DFT results

1. Sr3Ga2As4 [C2/c]: r2SCAN, of the electrons alone, at long wavelengths refractive index 3.033, birefringence 0.219
2. rhombohedral ZrMg₂Ca₂N₄ [R-3m, No. 166]: PBEsol, of the electrons alone, at long wavelengths refractive index 2.773, birefringence 0.133